Calculations on O vacancy with added H near the amorphous Al2O3/amorphous In3GaZn2O8 interface (in the amorphous In3GaZn2O8, 2.6 Å away from interface 1) with DFT-r2SCAN (remark: one site in one model; one charge is only metastable; the passivant doesn't stay bonded at the defect; includes a wider rearrangement of the stack; its depth differs with its charge; the same calculation in HSE06 missed its lab check) yield an ε(+3/+2) − E_VBM, a-In3GaZn2O8 of 2.27 eV.
With r2SCAN on HSE06 geometries, we obtain for a vacancy of P in zinc-blende GaP in F-43m (charge -2, spin 1/2, about C2 symmetry, nucleus: Ga with 3 P at 2.39 to 2.58 Å and 1 Ga at 2.73 Å, 3.25 Å from the atom with the most spin, mean of 2 alike) (remark: this charge is never the stable one; rough, as it's sensitive to the k-mesh; the isotropic part lacks core polarization; in a test radical the isotropic part was over 25% off the all-electron value) a gallium-69 contact hyperfine constant of 388 MHz and an anisotropic part (A∥ − a_iso)/2 of the ⁶⁹Ga hyperfine interaction of 11.7 MHz.
With DFT-r2SCAN, we obtain for Y2Rh3Ge in R-3m (remark: not checked against measurements) a percentage Y s character of the projected density of states at the Fermi level of 8 %, an Y-p fraction of the projected DOS at the Fermi energy of 1 %, a PDOS_Y-d(EF)/ΣPDOS(EF) of 29 %, a percentage Rh s character of the projected density of states at the Fermi level of 3 %, a Rh-p fraction of the projected DOS at the Fermi energy of 4 % and a PDOS_Rh-d(EF)/ΣPDOS(EF) of 41 %.
Calculations on the gas-phase reaction SnH3(NCO) → SnH2 + HNCO with ωB97M(2)//PBE0-D3(BJ) (remark: not checked against measurements) yield a reaction enthalpy at 298 K of 125.9 kJ/mol.
Calculations on titanium tetrafluoride in Pnma with rev-vdW-DF2 (remark: has imaginary modes) yield a shortest F-F interatomic distance of 2.570 Å and a shortest fluorine-titanium distance of 1.745 Å.
Calculations on the gas-phase reaction Mo(nPr)Cl5 → MoCl5 + nPr with a collision-limit estimate on ωB97M(2)//PBE0-D3(BJ) (remark: not checked against measurements) yield an upper bound on log10(k∞/s⁻¹) at 200 °C of 10.5 and an upper bound on log10(k∞/s⁻¹) at 300 °C of 12.2.
With DD-RSH-CAM, we obtain for Mg on the Zr site in t-zirconium dioxide a (2+/0) transition level above the valence band of 1.69 eV, a (2+/0) transition level below the conduction band of 4.98 eV, a (0/2-) transition level above the valence band of 2.34 eV and a (0/2-) transition level below the conduction band of 4.32 eV.
With HSE06 (relaxed in HSE06), we obtain for a single water molecule incorporated molecularly or as two hydroxyl groups in melt-quenched amorphous InGaZnO4 (3 K/ps) (at a site beside a void where it rests at charge 0 as two hydroxyls, with O bonded to Zn at 2.17 Å, In at 2.21 Å, Ga at 2.31 Å, and O bonded to Ga at 1.99 Å, In at 2.15 Å) (remark: a learned potential made the glass; not checked against measurements, and a related check on crystals missed; one site in one model) an energy change on splitting the molecule into two hydroxyl groups of -0.32 eV.
With r2SCAN+rVV10, we obtain for CF4 on the fully Si–CH3 terminated Si(111) surface (molecularly adsorbed at 0.87 per nm²) a net charge of the adsorbed species by Bader partitioning of -0.02 e and an adsorption-induced vacuum level shift of -0.02 eV.
With DFT (LDA), we obtain for lutetium-doped HfO2 in the polar Pca2_1 phase, Lu on 12.5% of cation sites with compensating V_O on 3.12% of O sites (zero stress, one Hf28Lu4O62 SQS supercell, coherent switching, oxygen moving across the cation planes, Pbcm pathway) (remark: not checked against measurements) a switching barrier Eb of 201.7 meV per formula unit, an energy offset of the reversed-polarization state from the starting state, without dopant migration of 13.4 meV per formula unit and a spontaneous polarisation along c, taken as half the switched charge of 70.7 μC/cm2.
With ωB97M-V//ωB97X-D3(BJ), we obtain for gaseous TiCp(OH) (name: (cyclopentadienyl)(hydroxo)titanium) a spin multiplicity of the ground state of 3.
Calculations on a H interstitial in Mo3Al in Pm-3n (competing low-energy geometry, H–Mo coordination number 4, d(H–nearest ideal Mo site) = 1.75 Å) with RPBE on rescaled r2SCAN geometries (remark: not checked against measurements) yield an E − E_ref (no ZPE, ref. = most stable site in r2SCAN, with H adjacent to 3 Mo + 1 Al) of 0.04 eV.
With r2SCAN+rVV10, we obtain for H2 adsorbed on a full inhibitor layer of butylphosphonic acid (bound by BuPO3H2 + OH* → PC4H10O3* + H2O; 3.4 per nm²) on a-SiO2 with an OH site density of 4.1 sites/nm² (1.45 nm² periodic slab model) (remark: this method missed its lab check on layers' densities and losses; one patch of a glass that a learned potential made; the slab has a lower form) an adsorption energy of the intact molecule, negative when bound of -0.11 eV.
With rev-vdW-DF2, we obtain for the H-transfer step from adsorbed CH3CH2CH3 to the Ru(10-15) surface, CH3CH2CH3* → CH3CH2CH2* + H* (remark: not checked against measurements) a reaction energy with each species adsorbed separately of -0.35 eV.
With HSE06 on r2SCAN geometries, we obtain for an In atom (bonded to 6 O; 2.68 Å from the defect) at interstitial H (charge +1; as a hydroxyl; nearest metals In at 2.5 Å, In at 2.6 Å, In at 2.7 Å, In at 2.7 Å and In at 3.0 Å) in In-Ga-Zn oxide (amorphous, 5:1:3 metal atomic ratio) (remark: such values missed their lab check, which had only other elements; a learned potential made the glass) a ¹¹⁵In C_Q of -90 MHz.
With DFT-r2SCAN, we obtain for Y on the Ti site in rutile (titania) (defect charge of -1) (remark: such values missed their lab check, which had only other elements) an initial-state chemical shift of the Ti 2p binding energy with respect to the defect-free host, averaged over 2 atoms located 3.0 Å from the center of the defect of -0.32 eV and an initial-state chemical shift of the Ti 2p binding energy with respect to the defect-free host, averaged over 3 atoms located 3.6 Å from the center of the defect of -0.04 eV.